## Ag2AuSn [Cmcm]
PET-OMat-S (machine-learned potential) results
shear modulus (Hill average): 13.18 GPa
Young's modulus (Hill average): 37.41 GPa
highest zone-centre vibration of the computed cell: 142.8 cm⁻¹
Poisson's ratio (Hill average): 0.419
longitudinal speed of sound in a polycrystal: 2.931 km/s
transverse speed of sound in a polycrystal: 1.096 km/s

## Ti$_{10}$Ga$_{6}$N [P$\bar{3}$1m, trigonal]
PET-OMAD-S (machine-learned potential) results
shear modulus (Hill average): 75.30 GPa
Young's modulus (Hill average): 187.4 GPa
elastic constant C11: 240.3 GPa
elastic constant C12: 78.01 GPa
elastic constant C13: 76.81 GPa
elastic constant C33: 170.8 GPa

## 2H-SiC [P63mc]
r2SCAN meta-GGA results
shear modulus (Hill average): 202.4 GPa
Young's modulus (Hill average): 468.4 GPa
elastic constant C11: 535.3 GPa
elastic constant C12: 105.9 GPa
elastic constant C13: 47.41 GPa
elastic constant C33: 577.3 GPa
experimental value: SiC (phase not stated): shear modulus 181 GPa (ceramic, 99.99% purity), Young's modulus 450 GPa (approximate)

## ZrTiGe [P$\bar{6}$2m, hexagonal]
PET-MAD-S 1.6 (machine-learned potential) results
shear modulus (Hill average): 58.54 GPa
Young's modulus (Hill average): 149.0 GPa
elastic constant C11: 186.7 GPa
elastic constant C12: 72.87 GPa
elastic constant C13: 79.04 GPa
elastic constant C33: 149.9 GPa

## Sr$_{2}$Si$_{2}$S$_{5}$O [I4/mmm, tetragonal]
SevenNet-l3i5 (machine-learned potential) results
shear modulus (Hill average): 38.26 GPa
Young's modulus (Hill average): 98.41 GPa
highest zone-centre vibration of the computed cell: 634.0 cm⁻¹
Poisson's ratio (Hill average): 0.286
longitudinal speed of sound in a polycrystal: 5.954 km/s
transverse speed of sound in a polycrystal: 3.260 km/s

## Sc$_{5}$Co$_{2}$ [C2/c, monoclinic]
PET-OMat-S (machine-learned potential) results
shear modulus (Hill average): 22.23 GPa
Young's modulus (Hill average): 60.22 GPa
Poisson's ratio (Hill average): 0.354
longitudinal speed of sound in a polycrystal: 4.908 km/s
transverse speed of sound in a polycrystal: 2.331 km/s
elastic Debye temperature: 288.3 K

## Sc6Cd5Si [Cmmm]
MACE-MPA-0 (machine-learned potential) results
shear modulus (Hill average): 28.10 GPa
Young's modulus (Hill average): 73.56 GPa
highest zone-centre vibration of the computed cell: 260.3 cm⁻¹
Poisson's ratio (Hill average): 0.309
longitudinal speed of sound in a polycrystal: 4.282 km/s
transverse speed of sound in a polycrystal: 2.252 km/s

## InGeS$_{3}$ [P$\bar{3}$1m, trigonal]
SevenNet-l3i5+D3(BJ) (machine-learned potential) results
shear modulus (Hill average): 16.58 GPa
Young's modulus (Hill average): 42.90 GPa
elastic constant C11: 91.10 GPa
elastic constant C12: 34.45 GPa
elastic constant C13: 13.31 GPa
elastic constant C33: 40.69 GPa

## Au5In [P2/m]
SevenNet-0 (machine-learned potential) results
shear modulus (Hill average): 2.61 GPa
Young's modulus (Hill average): 7.79 GPa
Poisson's ratio (Hill average): 0.489
longitudinal speed of sound in a polycrystal: 2.770 km/s
transverse speed of sound in a polycrystal: 0.402 km/s
elastic Debye temperature: 51.50 K

## ordered Ga$_{0.5}$Al$_{0.5}$BN$_{2}$ [P3m1, trigonal]
DFT (PBEsol) results
shear modulus (Hill average): 141.3 GPa
Young's modulus (Hill average): 357.1 GPa
elastic constant C11: 427.6 GPa
elastic constant C12: 170.9 GPa

## MgHg$_{2}$Zn$_{3}$Te$_{6}$ [Cm, monoclinic]
SevenNet-0 (machine-learned potential) results
shear modulus (Hill average): 11.32 GPa
Young's modulus (Hill average): 30.88 GPa
Poisson's ratio (Hill average): 0.364

## Al$_{3}$Ga$_{2}$NP$_{4}$ [P1, triclinic]
GFN1-xTB (tight binding) results
shear modulus (Hill average): 39.65 GPa
Young's modulus (Hill average): 100.6 GPa
highest zone-centre vibration of the computed cell: 431.0 cm⁻¹
energy of mixing from Al5NP4 and Ga5NP4 in the I-4 structure: -60.15 meV/atom
Poisson's ratio (Hill average): 0.269
Vickers hardness (empirical estimate): 5.987 GPa

## Rb$_{2}$GeClBr$_{3}$ [Immm, orthorhombic]
PET-MAD-S 1.6 (machine-learned potential) results
shear modulus (Hill average): 8.24 GPa
Young's modulus (Hill average): 21.62 GPa
Poisson's ratio (Hill average): 0.311
longitudinal speed of sound in a polycrystal: 2.929 km/s
transverse speed of sound in a polycrystal: 1.533 km/s
elastic Debye temperature: 156.0 K

## KRhSe$_{2}$ [R$\bar{3}$m, rhombohedral]
PET-MAD-S 1.6 (machine-learned potential) results
shear modulus (Hill average): 32.68 GPa
Young's modulus (Hill average): 82.59 GPa
elastic constant C11: 122.4 GPa
elastic constant C12: 35.70 GPa
elastic constant C13: 35.87 GPa
elastic constant C33: 76.69 GPa

## Ba$_{2}$AuAs [Fm$\bar{3}$m, cubic]
HSE06 hybrid DFT results
shear modulus (Hill average): 22.41 GPa
Young's modulus (Hill average): 55.90 GPa
elastic constant C11: 78.16 GPa
elastic constant C12: 16.17 GPa
elastic constant C44: 17.99 GPa
Poisson's ratio (Hill average): 0.247

## ordered AgGe$_{2}$As$_{1.5}$P$_{1.5}$ [P1, triclinic]
SevenNet-0 (machine-learned potential) results
shear modulus (Hill average): 12.25 GPa
Young's modulus (Hill average): 33.90 GPa
highest zone-centre vibration of the computed cell: 325.2 cm⁻¹
energy of mixing from AgGe2P3 and AgGe2As3 in the Cc structure: -10.76 meV/atom
Poisson's ratio (Hill average): 0.384
longitudinal speed of sound in a polycrystal: 3.602 km/s

## Rb$_{2}$K$_{4}$SbBi [P$\bar{6}$m2, hexagonal]
BEEF-vdW results
shear modulus (Hill average): 4.14 GPa
Young's modulus (Hill average): 10.87 GPa
elastic constant C11: 16.72 GPa
elastic constant C12: 10.40 GPa
elastic constant C13: 2.46 GPa

## Sb4Se4TeS [C2/m]
rev-vdW-DF2 results
shear modulus (Hill average): 22.82 GPa
Young's modulus (Hill average): 56.83 GPa
highest zone-centre vibration of the computed cell: 199.0 cm⁻¹
energy of mixing from Sb2Se2Te and Sb2Se2S in the R-3m structure: 20.19 meV/atom
Poisson's ratio (Hill average): 0.245

## Mg$_{2}$Al$_{3}$B$_{10}$ [P6/mmm, hexagonal]
MACE-MPA-0 (machine-learned potential) results
shear modulus (Hill average): 96.05 GPa
Young's modulus (Hill average): 252.3 GPa
elastic constant C11: 442.4 GPa
elastic constant C12: 145.3 GPa
elastic constant C13: 108.8 GPa
elastic constant C33: 419.6 GPa

## FeCo3Ni12 [Amm2]
SevenNet-0 (machine-learned potential) results
shear modulus (Hill average): 70.04 GPa
Young's modulus (Hill average): 188.7 GPa
highest zone-centre vibration of the computed cell: 311.5 cm⁻¹
energy of mixing from CoNi3 and FeNi3 in the I4/mmm structure: 3.340 meV/atom
Poisson's ratio (Hill average): 0.347
longitudinal speed of sound in a polycrystal: 5.793 km/s

## ZrPtNi$_{4}$ [F$\bar{4}$3m, cubic]
EAM (force field) results
shear modulus (Hill average): 70.02 GPa
Young's modulus (Hill average): 187.1 GPa
elastic constant C11: 266.1 GPa
elastic constant C12: 152.6 GPa
elastic constant C44: 80.61 GPa
Poisson's ratio (Hill average): 0.336

## La$_{2}$Y$_{2}$Sb$_{3}$Bi [I4/mmm, tetragonal]
MACE-MPA-0 (machine-learned potential) results
shear modulus (Hill average): 31.28 GPa
Young's modulus (Hill average): 78.21 GPa
elastic constant C11: 125.0 GPa
elastic constant C12: 14.41 GPa
elastic constant C13: 15.34 GPa
elastic constant C33: 129.3 GPa

## zinc-blende germanium carbide
PET-OMAD-S (machine-learned potential) results
shear modulus (Hill average): 141.7 GPa
Young's modulus (Hill average): 335.8 GPa
energy of mixing from C and Ge in the Fd-3m structure: 363.3 meV/atom
Poisson's ratio (Hill average): 0.185
longitudinal speed of sound in a polycrystal: 7.872 km/s
transverse speed of sound in a polycrystal: 4.896 km/s

## Ti$_{2}$V$_{3}$Al [Amm2, orthorhombic]
PET-MAD-S 1.6 (machine-learned potential) results
shear modulus (Hill average): 39.78 GPa
Young's modulus (Hill average): 108.0 GPa
highest zone-centre vibration of the computed cell: 375.3 cm⁻¹
Poisson's ratio (Hill average): 0.358
longitudinal speed of sound in a polycrystal: 5.928 km/s
transverse speed of sound in a polycrystal: 2.791 km/s